Calculated properties

1. step in which adsorbed CH3CH and adsorbed O react to give adsorbed CH3C and adsorbed OH on Ru(0001): harmonic transition-state theory on optB88-vdW//rev-vdW-DF2 (remark: the same calculation in rev-vdW-DF2 missed its lab check on barriers) log10(kf/s⁻¹) at 200 °C, per site at unit coverages -2.7, log10(kf/s⁻¹) at 300 °C, per site at unit coverages 0.1, log10(kf/s⁻¹) at 400 °C, per site at unit coverages 2.1, 300 °C reverse rate constant per site at unit coverages, log10(k/s⁻¹) -0.7
2. the reaction OH* → H* + O* on Mo(110): harmonic transition-state theory on RPBE//rev-vdW-DF2 log10(kf/s⁻¹) at 200 °C 8.1, log10(kf/s⁻¹) at 300 °C 9.0, log10(kf/s⁻¹) at 400 °C 9.7, 300 °C reverse rate constant per site at unit coverages, log10(k/s⁻¹) -1.4